Simulation summary

compound	symmetry	case	functional	electron affinity [eV]
LaNbO4	I41/a	(001) surface, 8.8 Å film	GGA-PBE	3.01
(110)-oriented GeSiO$_{4}$ surface	I4$_{1}$md, tetragonal	film thickness 8.6 Å	r²SCAN	5.36
(110)-oriented CsKF$_{2}$ surface	P4/mmm, tetragonal	film thickness 5.8 Å	RPBE	0.88
(11$\bar{2}$0)-oriented Ge$_{3}$C surface	P$\bar{6}$m2, hexagonal	film thickness 9.1 Å	PBE+D3(BJ)	4.43
HfZrO4	P21/m	(010) surface, 5.4 Å film	HSE06@PBE	1.76
(100)-oriented Ga$_{3}$PAs$_{2}$ surface	Imm2, orthorhombic	film thickness 6.0 Å	GGA-PBE	4.74
(001)-oriented SiGe surface	C2/m, monoclinic	20.1-Å-thick slab passivated with hydrogen	LDA	3.54
In3GaTe4	I-42m	(100) surface, 4.1 Å film	GGA-PBEsol	4.42